We ran r2SCAN+rVV10 on the reaction OH* + EtOH → OEt* + H2O (surface group's replacement) on OH-covered a-InGaZnO₄ with 6.9 OH sites per nm² (in-plane supercell area of 1.16 nm²) (remark: one patch of a glass that a learned potential made; charges from the smooth valence density) and found that its Bader charge of the reacting H atom at the transition state is 0.70 e.